DFT results

1. Cu2MgSiS4 in No. 121: r2SCAN unit cell dimension a 5.392 Å, unit cell dimension c 10.23 Å
2. InCuZr in No. 216: r2SCAN unit cell dimension a 6.204 Å, density ρ 7.498 g cm⁻³, average distance from each atom to its closest neighbor 2.687 Å, mean bond length at the Cu site for 8-fold coordination 2.687 Å
3. RbLi2AcSb2 in C2/m: HSE06 unit cell dimension a 8.353 Å, cell parameter along the b axis 4.826 Å, unit cell dimension c 9.539 Å, density ρ 4.922 g cm⁻³, average distance from each atom to its closest neighbor 3.061 Å, mean bond length at the Sb site for 3-fold coordination 2.797 Å
4. PdPtBa4Br2 in No. 10: r2SCAN unit cell dimension a 7.854 Å, cell parameter along the b axis 4.532 Å, unit cell dimension c 8.649 Å
5. GaAl3N4 in Cc, Zn substituting for Ga, 1 in 4: r2SCAN unit cell dimension a 10.78 Å, cell parameter along the b axis 6.223 Å, unit cell dimension c 5.405 Å, average distance from the dopant site to its 4 nearest neighbors 2.007 Å, volumetric strain based on volume per atom 0.370 %
6. AlPd2Sc4 in No. 166: r2SCAN unit cell dimension a 4.672 Å, unit cell dimension c 22.28 Å, density ρ 4.963 g cm⁻³, average distance from each atom to its closest neighbor 2.794 Å, shortest interatomic distance 2.749 Å
7. GaAlAs2 in P3m1, Cd substituting for Ga (site 1 of 3), 1 in 12: r2SCAN unit cell dimension a 4.005 Å, unit cell dimension c 19.88 Å, average distance from the dopant site to its 4 nearest neighbors 2.586 Å, volumetric strain based on volume per atom 0.816 %
8. RbKCl2 in Fm-3m, Ra substituting for Rb, 1 in 8: r2SCAN unit cell dimension a 7.824 Å, average distance from the dopant site to its 8 nearest neighbors 3.293 Å, volumetric strain based on volume per atom 4.277 %
9. TaMo3Se6Te2 in P1, I substituting for Te (next to 1 Mo and 2 Ta), 1 in 4: r2SCAN+D3(BJ) unit cell dimension a 3.399 Å, cell parameter along the b axis 5.876 Å, unit cell dimension c 13.69 Å, average distance from the dopant site to its 3 nearest neighbors 2.779 Å, volumetric strain based on volume per atom -0.038 %
10. Mg2WRh3 in P4/mmm: r2SCAN unit cell dimension a 2.925 Å, unit cell dimension c 10.30 Å
11. RuWB4 in No. 187, tungsten-site hafnium, 1 out of 4: r2SCAN unit cell dimension a 2.930 Å, unit cell dimension c 7.588 Å, average distance from the dopant site to its 8 nearest neighbors 2.364 Å, volumetric strain based on volume per atom 2.169 %
12. Ca3Sr3As4P2 in No. 189: r2SCAN unit cell dimension a 7.981 Å, unit cell dimension c 6.065 Å
13. pentaniobium trisilicide (Nb5Si3) in No. 69, niobium-site gold (11-fold site), 1 out of 20: r2SCAN unit cell dimension a 9.330 Å, cell parameter along the b axis 9.326 Å, unit cell dimension c 11.88 Å, average distance from the dopant site to its 11 nearest neighbors 2.910 Å, volumetric strain based on volume per atom 0.313 %
14. ZnPb3STe3 in No. 38: r2SCAN unit cell dimension a 4.428 Å, cell parameter along the b axis 11.86 Å, unit cell dimension c 9.916 Å
15. IrPTe in No. 61: r2SCAN unit cell dimension a 6.069 Å, cell parameter along the b axis 6.089 Å, unit cell dimension c 12.30 Å
16. InPd4La2Ge3 in No. 115: r2SCAN unit cell dimension a 4.377 Å, unit cell dimension c 10.55 Å
17. rock-salt ScS in Fm-3m, Se substituting for S, 6.25% Se: r2SCAN unit cell dimension a 5.227 Å, volumetric strain based on volume per atom 1.066 %
18. Cs3H2Br in No. 164, cesium-site rubidium (next to 6 H), 1 out of 12: r2SCAN unit cell dimension a 4.724 Å, unit cell dimension c 11.64 Å, average distance from the dopant site to its 6 nearest neighbors 3.167 Å, volumetric strain based on volume per atom -1.270 %
19. TaHfS2Te2 in No. 156: r2SCAN+D3(BJ) unit cell dimension a 3.652 Å, unit cell dimension c 12.78 Å
20. LaY2In3Te6 in C2/m, Sb substituting for Te (site 2 of 2), 1 in 18: r2SCAN unit cell dimension a 7.769 Å, cell parameter along the b axis 13.44 Å, unit cell dimension c 8.396 Å, average distance from the dopant site to its 6 nearest neighbors 3.151 Å, volumetric strain based on volume per atom -1.336 %
21. Mg2GeO4 in Fd-3m, Pb substituting for Ge, 1 in 8: r2SCAN unit cell dimension a 8.312 Å, average distance from the dopant site to its 4 nearest neighbors 2.047 Å, volumetric strain based on volume per atom 2.354 %
22. L12 Pt3In in Pm-3m, Bi substituting for In, 1 in 8: r2SCAN unit cell dimension a 4.027 Å, average distance from the dopant site to its 12 nearest neighbors 2.890 Å, volumetric strain based on volume per atom 0.965 %
23. Sn4SeTe3 in No. 13: r2SCAN unit cell dimension a 7.686 Å, cell parameter along the b axis 8.878 Å, unit cell dimension c 7.697 Å
24. TaMo2CN2 in P-6m2: r2SCAN unit cell dimension a 2.910 Å, unit cell dimension c 8.498 Å, density ρ 11.00 g cm⁻³, average distance from each atom to its closest neighbor 2.193 Å, shortest interatomic distance 2.183 Å